* Mg₄SnPbO₈ (F4̄3m): HSE06@PBE (remark: doubtful) calculated widest gap near the Fermi level 2.448 eV
* CdHgZn₆S₈ (P3m1), point defect V_S× (site 1 of 8), 48-atom supercell: HSE06@PBE calculated widest gap near the Fermi level 1.828 eV, calculated gap between filled and empty levels 1.828 eV